First-principles data

According to CCSD(T)//ωB97X-D3(BJ), TiH₃F + SiH₄ → TiH₄ + SiH₃F (gas-phase ligand exchange) (remark: not checked against measurements; the saddle lies below the separated products; its basis overbinds saddles with such heavy atoms, so the barrier is probably too low) has an activation enthalpy at 298 K (from separated reactants, singlet path) of 87.8 kJ/mol.

At the PBE0-D3(BJ)//ωB97X-D3(BJ) level, Rh(C₂H₅)₂Cl + Zn(C₂H₅)₂ → Rh(C₂H₅)₃ + Zn(C₂H₅)Cl (gas-phase ligand exchange) (remark: not checked against measurements; the saddle lies below the separated products) shows an activation enthalpy at 298 K (from separated reactants, singlet path) of -63.1 kJ/mol.

According to PW6B95-D3(BJ)//ωB97X-D3(BJ), CoCl₂ + SiH₂I₂ → CoClI + SiH₂ClI (gas-phase ligand exchange) (remark: not checked against measurements) has an activation enthalpy at 298 K (from separated reactants, quartet path) of -7.3 kJ/mol.

At the PW6B95-D3(BJ)//ωB97X-D3(BJ) level, the vapor-phase oxidative addition (OA) step RhCl(PF₃) + HF → RhHClF(PF₃) (remark: the same calculation in ωB97M-V missed its lab check on activation energies) shows an activation enthalpy at 298 K (from separated reactants, singlet path) of 27.6 kJ/mol.

At the r2SCAN-D4//ωB97X-D3(BJ) level, SiBr₄ + AlI₃ → SiBr₃I + AlBrI₂ (gas-phase ligand exchange) (remark: not checked against measurements) shows an activation enthalpy at 298 K (from separated reactants, singlet path) of 70.7 kJ/mol.

At the ωB97M-V//ωB97X-D3(BJ) level, the gas-phase reaction of the precursor Pt(CH₃)₂(cod) with the co-reactant PH₃, giving PtH(CH₃)₂(PH₂)(cod) by oxidative addition (cod: 1,5-cyclooctadiene) (remark: this method missed its lab check on activation energies) shows an activation enthalpy at 298 K (from separated reactants, singlet path) of 88.8 kJ/mol.

According to r2SCAN-D4//ωB97X-D3(BJ), the O-atom transfer IrCl₃(g) + N₂O(g) → IrOCl₃(g) + N₂(g) (remark: the same calculation in ωB97M-V missed its lab check on activation energies; strong spin-orbit coupling is left out; a far lower saddle may exist) has an activation enthalpy at 298 K (from separated reactants, singlet path) of 73.2 kJ/mol.

According to ωB97M-V//ωB97X-D3(BJ), the gas-phase abstraction Mo((CH3)3CN)2Cl2 + OH → Mo(CH3C(CH2)(CH3)N)((CH3)3CN)Cl2 + H2O (remark: this method missed its lab check on activation energies) has an activation enthalpy at 298 K (from separated reactants, doublet path) of -8.6 kJ/mol.